Computed values

Al3In3PAs5 [No. 156], Ge_Al (site 2 of 3), on 1 of 9 sublattice sites by PBE+D3(BJ) (remark: doubtful: it includes the strain energy of another functional's geometry) → substitution energy E_sub 1.39 eV
ordered Ge0.5Si0.5O2 [No. 20], Bi_Ge, on 1 of 4 sublattice sites by MACE-MPA-0+D3(BJ) (machine-learned potential) → substitution energy E_sub 3.29 eV
GeSb2Te4 [R-3m], Ga substituting for Ge, 1 in 4 by DFT (PBEsol) → substitution energy E_sub -0.26 eV
ordered In0.5Al0.5P0.5Sb0.5 [No. 160], Te_Sb, on 1 of 7 sublattice sites by PET-OMAD-S (machine-learned potential) → substitution energy E_sub -0.50 eV
Sc5GaN6 [C2/m], Cd substituting for Sc (site 1 of 3), 1 in 10 by PET-OMat-S (machine-learned potential) → substitution energy E_sub 6.26 eV
ordered Sc0.6In0.4N [No. 71], Sn_Sc (site 1 of 2), on 1 of 9 sublattice sites by DFT (PBEsol) (remark: doubtful: it includes the strain energy of another functional's geometry) → substitution energy E_sub 6.13 eV
beta-Li3PO4 [Pmn21], Si substituting for P, 1 in 4 by WC (remark: doubtful: it includes the strain energy of another functional's geometry) → substitution energy E_sub 1.78 eV
ordered Ge1.5Si1.5N4 [No. 174], Ga_Ge, on 1 of 6 sublattice sites by DFT (PBEsol) → substitution energy E_sub 0.95 eV
ordered Zr0.25Ti0.75Si [No. 6], Nb_Ti (site 2 of 3), on 1 of 12 sublattice sites by PET-OMAD-S (machine-learned potential) → substitution energy E_sub 0.26 eV
AlB2P3 [No. 156], Si_Al, on 1 of 4 sublattice sites by DFT (PBE) → substitution energy E_sub 0.69 eV
GaYN2 [No. 115], Sc_Y, on 1 of 8 sublattice sites by DFT (PBEsol) → substitution energy E_sub -0.66 eV
ordered ZnSi0.75Ge0.25N2 [No. 1], O_N (site 6 of 8), on 1 of 16 sublattice sites by PBEsol+D3(BJ) (remark: doubtful: it includes the strain energy of another functional's geometry) → substitution energy E_sub 0.56 eV
hexagonal ZnS, Se_S, on 1 of 18 sublattice sites by DFT (PBE) → substitution energy E_sub 0.29 eV
TaV4Cr [F-43m], Zr substituting for Ta, 1 in 4 by r2SCAN meta-GGA → substitution energy E_sub 0.89 eV
Na4SeSO8 [No. 22], F_O (4-fold site), on 1 of 16 sublattice sites by r2SCAN meta-GGA → substitution energy E_sub -0.35 eV
TiBi2MgS6 [No. 146], Cd_Bi (site 2 of 2), on 1 of 6 sublattice sites by DFT-LDA (remark: doubtful: it includes the strain energy of another functional's geometry) → substitution energy E_sub 0.43 eV
SnGeSiN4 [Pm], Al substituting for Sn (site 1 of 2), 1 in 4 by DFT (PBE) (remark: doubtful) → substitution energy E_sub -2.79 eV
Ti2ZrN3 [No. 164], Hf_Zr, on 1 of 4 sublattice sites by DFT (PBEsol) (remark: doubtful) → substitution energy E_sub -0.14 eV
Ga2InAl3N6 [No. 1], Mn_Al (site 2 of 3), on 1 of 9 sublattice sites by DFT (PBE) → substitution energy E_sub 3.39 eV
TaNbMoP3 [R3], Te substituting for P, 1 in 12 by DFT (PBEsol) (remark: doubtful) → substitution energy E_sub 2.75 eV
Al3Cu2 [No. 139], Si_Al (next to 8 Al and 4 Cu), on 1 of 15 sublattice sites by DFT (PBEsol) → substitution energy E_sub 0.27 eV
Sc2InN3 [P-3m1], Ti substituting for Sc (site 1 of 2), 1 in 12 by PET-OMat-S (machine-learned potential) → substitution energy E_sub 0.64 eV
ordered W0.5Mo0.5Te2, In_Mo in a sheet, on 1 of 6 sublattice sites by DFT (PBE) → substitution energy E_sub 1.93 eV
YF3 [No. 221], In_Y, on 1 of 8 sublattice sites by r2SCAN meta-GGA → substitution energy E_sub 6.53 eV
monoclinic TaS3 [P21/m], P substituting for S (site 6 of 9), 1 in 36 by MACE-MPA-0 (machine-learned potential) (remark: doubtful: it includes the strain energy of another functional's geometry) → substitution energy E_sub 0.93 eV
Al2Ru4NbTi [No. 166], Sn_Nb, on 1 of 4 sublattice sites by DFT (PBE) → substitution energy E_sub 1.13 eV
Ga2AlP2As [P3m1], Si substituting for As, 1 in 4 by PBEsol+D3 (remark: doubtful: it includes the strain energy of another functional's geometry) → substitution energy E_sub 1.52 eV
LiAgIn2Te4 [I-4], Na substituting for Li, 1 in 4 by DFT (PBEsol) → substitution energy E_sub 0.44 eV
WSTe [No. 156], As_Te (site 1 of 4), on 1 of 12 sublattice sites by r2SCAN+D3(BJ) → substitution energy E_sub 0.36 eV
CaHF [No. 216], Y_Ca, on 1 of 8 sublattice sites by WC → substitution energy E_sub 1.23 eV
WMoN2 [Pmm2], Sn substituting for Mo, 1 in 8 by DFT (PBEsol) → substitution energy E_sub 3.35 eV
RhMo [No. 166], Ni_Rh, -1% (0001) biaxial strain ({111} of the parent cubic lattice), 1 out of 16 replaced by PET-OMat-S (machine-learned potential) → substitution energy E_sub 0.36 eV